DFT results

Crystal; Symmetry; System; Functional; Remark; Result
MgCdZn2Se4; I-42m; Ag substituting for Mg, 1 in 5; rev-vdW-DF2; doubtful: it includes the strain energy of another functional's geometry; substitutional energy 3.2 eV
VMnRuZn; F-43m; -; r²SCAN; doubtful; "average DOS within approximately ±0.4 eV of the Fermi level 0.622 states/eV per atom; spin polarisation of the electronic states near the Fermi level -42.51 %; largest on-site spin moment 3.329 μ_B"
TaSiC2; P-4m2; neutral C on the Si site, 32 atoms per supercell; GGA-PBEsol; -; average DOS within approximately ±0.4 eV of the Fermi level 0.286 states/eV per atom
MgY3Sc3Se8; R-3m; neutral Sc interstitial, 30-atom cell; r2SCAN+D3(BJ)-ATM; -; average DOS within approximately ±0.4 eV of the Fermi level 0.438 states/eV per atom
Ga2SnTe; I-42d; (110) surface, 10.9 Å film; HSE; doubtful: it includes the strain energy of another functional's geometry; surface energy σ 0.5 J/m²
MgCo2P2; I4/mmm; Ca substitutional on Mg, 1 in every 5 substituted; PBEsol+DMFT; -; "largest long-lived d-shell local moment in the paramagnetic state 0.195 μ_B; largest unscreened (instantaneous) d-shell local moment 1.345 μ_B"
Mo2CoNiSi2; R3m; (11-20) surface, 7.7 Å film; r2SCAN+rVV10; -; average DOS within approximately ±0.2 eV of the Fermi level 0.886 states/eV per atom
HgZnTe2; Pmn21; Se substitutional on Te (next to 3 Hg and 1 Zn), 1 in every 16 substituted; r²SCAN; -; "calculated largest energy gap near the Fermi level 0.437 eV; calculated energy gap between occupied and unoccupied states 0.437 eV"